Computed values

We ran PBEsol on the (0 1 0) surface plane of CrGa2Sb2 (space group Ibam) (film thickness 5.8 Å) and found that its magnetic moment is 0.4 μB per atom.